We ran r2SCAN on Al at the Σ19 (116)[1-10] symmetric tilt grain boundary in bcc Mo (one solute atom per 0.61 nm²) (remark: only its sign was checked against measurements) and found that its change in ideal work of separation per segregant atom, Rice-Wang thermodynamic model, segregant remaining at its as-fractured site (negative if embrittling) is -0.51 eV and its change in ideal work of separation per area, solute remaining where cleavage leaves it is -0.13 J/m^2.

We ran PBEsol on titanium at the Σ5 (210)[001] symmetric tilt grain boundary in fcc copper (1 solute atom per 0.86 nm²) (remark: only its sign in r2SCAN was checked against measurements) and found that its Rice-Wang change in work of separation per solute atom, solute at its most stable site on either fracture surface (negative if embrittling) is 0.08 eV.

When Cl at the coincidence interface of Cu(111) with N-terminated TiN(111) (one solute atom per 0.66 nm², matched at 4:3 surface cells, rotated by 30°, TiN strained by -2.4% and -2.4%) is calculated with PBEsol (remark: the same calculation in r2SCAN missed its lab check; an idealized interface, with no sites tried inside the TiN), the effect of solute on work of separation, per solute atom, Rice-Wang (positive = cohesion-enhancing, negative = embrittling), Cu-side fracture surface carrying the solute is -3.28 eV.

We ran RPBE on O at the Ir(111)/TaN(0001) coincidence interface with Ta-terminated WC-type TaN (1.02 nm² of interface per solute atom, surface cell ratio 16:13, relative rotation 13.9°, residual TaN strain 2.7% / 2.7%) (remark: the same calculation in r2SCAN missed its lab check; an idealized interface, with no sites tried inside the TaN; the conductor would break within itself first) and found that its effect of solute on work of separation, per solute atom, Rice-Wang (positive = cohesion-enhancing, negative = embrittling), Ir-side fracture surface carrying the solute is 0.55 eV.

When Cl replacing Mo at the (112)[1-10] STGB in C11b MoSi2 (1 solute atom per 0.82 nm²) is calculated with RPBE (remark: not checked against measurements), the change in ideal work of separation per segregant atom, Rice-Wang thermodynamic model, segregant remaining at its as-fractured site (negative if embrittling) is -4.66 eV.

We ran r2SCAN on Mo impurity at the hcp-Ru Σ13(31-40)[0001] STGB (1 solute atom per 0.83 nm²) (remark: only its sign was checked against measurements; the host has moments that may be an artifact) and found that its Rice-Wang change in work of separation per solute atom, solute at its most stable site on either fracture surface (negative if embrittling) is 0.05 eV and its work of separation with solute minus that without, per area (solute at the most stable site of either fracture surface) is 0.01 J/m^2.

We ran RPBE on sulfur at the Σ5 (310)[001] symmetric tilt grain boundary in fcc rhodium (1 solute atom per 0.91 nm²) (remark: only its sign in r2SCAN was checked against measurements) and found that its Rice-Wang change in work of separation per solute atom, solute at its most stable site on either fracture surface (negative if embrittling) is -2.08 eV.

We ran RPBE on Sb replacing Si at the (103)[010] STGB in C11b WSi2 (1 solute atom per 1.00 nm²) (remark: not checked against measurements) and found that its change in ideal work of separation per segregant atom, Rice-Wang thermodynamic model, segregant remaining at its as-fractured site (negative if embrittling) is -2.14 eV.

We ran r2SCAN on C at the Mo(110)/TaN(0001) coincidence interface with Ta-terminated WC-type TaN (1.05 nm² of interface per solute atom, surface cell ratio 15:14, relative rotation 0.4°, residual TaN strain 1.4% / -0.7%) (remark: this method missed its lab check; an idealized interface, with no sites tried inside the TaN; the host has moments that may be an artifact) and found that its Rice-Wang ΔW_sep per solute, solute retained on the cleaved TaN surface (< 0 embrittling) is 0.19 eV and its change in work of separation per unit area, solute on the TaN fracture surface is 0.03 J/m^2.

We ran RPBE on interstitial H at the Σ7 (321)[-111] symmetric tilt grain boundary in CsCl-type NiAl (1 solute atom per 0.92 nm²) (remark: not checked against measurements) and found that its Rice-Wang change in work of separation per solute atom, solute at its most stable site on either fracture surface (negative if embrittling) is -0.70 eV.

When Mn at the Rh(111)/α-quartz SiO2(0001) coincidence interface with O-terminated SiO2 (0.81 nm² of interface per solute atom, surface cell ratio 13:4, relative rotation 13.9°, residual SiO2 strain -1.5% / -1.5%) is calculated with PBEsol (remark: the same calculation in r2SCAN missed its lab check; an idealized interface, with no sites tried inside the SiO2; the fracture surfaces are metastable; the bare oxygen-rich face may have a lower form), the effect of solute on work of separation, per solute atom, Rice-Wang (positive = cohesion-enhancing, negative = embrittling), Rh-side fracture surface carrying the solute is 0.12 eV.

When interstitial C at the coincidence interface of RuAl(110) with Ta-terminated WC-type TaN(0001) (one solute atom per 1.51 nm², matched at 6:10 surface cells, rotated by 24.7°, TaN strained by 1.6% and -0.5%) is calculated with PBEsol (remark: the same calculation in r2SCAN missed its lab check; an idealized interface, with no sites tried inside the TaN; a lower, rearranged form isn't counted; the conductor would break within itself first), the Rice-Wang ΔW_sep per solute, solute retained on the cleaved TaN surface (< 0 embrittling) is 0.09 eV.

We ran r2SCAN on tungsten atom replacing rhodium at the Σ3 [1-10](112) symmetric tilt grain boundary in RhAl of CsCl type (1 solute atom per 0.87 nm²) (remark: not checked against measurements) and found that its change in ideal work of separation per segregant atom, Rice-Wang thermodynamic model, segregant remaining at its as-fractured site (negative if embrittling) is 1.24 eV, its change in ideal work of separation per area, solute remaining where cleavage leaves it is 0.23 J/m^2 and its energy to transfer the solute from a substitutional site in bulk RhAl to the free-surface site where cleavage leaves it is 0.71 eV.

When Al at the coincidence interface between Ru(0001) and β-Si3N4(0001) (1.58 nm² of interface per solute atom, surface cell ratio 25:3, relative rotation 30°, residual Si3N4 strain 2.6% / 2.6%) is calculated with r2SCAN (remark: this method missed its lab check; an idealized interface, with no sites tried inside the Si3N4; may not be fully relaxed; includes a transfer of charge that parted faces wouldn't have), the Rice-Wang ΔW_sep per solute, solute retained on the cleaved Si3N4 surface (< 0 embrittling) is 1.78 eV and the change in work of separation per unit area, solute on the Si3N4 fracture surface is 0.18 J/m^2.

We ran RPBE on B substituting for Si at the coincidence interface of C54 TiSi2(001) with Ta-terminated WC-type TaN(0001) (a single solute atom per 1.38 nm², 7:19 in-plane cell ratio, misoriented by 4.2°, TaN strained -1.2%/-1.8%, shortest axis taken as a and longest as c) (remark: the same calculation in r2SCAN missed its lab check; an idealized interface, with no sites tried inside the TaN; the conductor would break within itself first) and found that its Rice-Wang ΔW_sep per solute, solute retained on the cleaved TaN surface (< 0 embrittling) is 0.29 eV.

We ran RPBE on fluorine interstitial at the coincident-site interface joining the tetragonal polymorph of WSi2(110) to the Ti-terminated TiN(111) face (0.71 nm² of interface per solute atom, surface cell ratio 4:9, relative rotation 0.2°, residual TiN strain 1.2% / 0.4%) (remark: the same calculation in r2SCAN missed its lab check; an idealized interface, with no sites tried inside the TiN; the conductor would break within itself first) and found that its Rice-Wang ΔW_sep per solute, solute retained on the cleaved TiN surface (< 0 embrittling) is -4.04 eV.